First-principles data

Ba<sub>3</sub>Bi<sub>2</sub> (P-3m1, #164) by DFT-r2SCAN => net magnetic moment μ 0.00 μB per atom
BaAuAs (I41md) by DFT-r2SCAN => net magnetic moment μ 0.00 μB per atom
Yb<sub>2</sub>NiGe (Amm2, #38) by DFT-PBE => net magnetic moment μ 0.00 μB per atom
NaAg<sub>3</sub>S<sub>2</sub> (C2/m, #12) by r2SCAN+rVV10 => net magnetic moment μ 0.00 μB per atom